DFT results

Within ωB97X-D3(BJ), the gas-phase protolysis TaH2Cp2Cl + HCl → TaHCp2Cl2 + H2 is found to have a S(TS) − S(separated reactants) at 298 K and 1 bar on the singlet spin surface of -150.5 J/(mol K) and a zero-point energy of the singlet transition state relative to the separated reactants of 9.0 kJ mol⁻¹. Within ωB97X-D3(BJ), the oxidative addition Pt(CH3)2(g) + PH3(g) → PtH(CH3)2(PH2)(g) is found to have a triplet-path activation entropy from the free reactants (298 K, 1 bar) of -118.2 J/(mol K) and a ΔZPE‡ relative to separated reactants (triplet path) of -3.0 kJ mol⁻¹.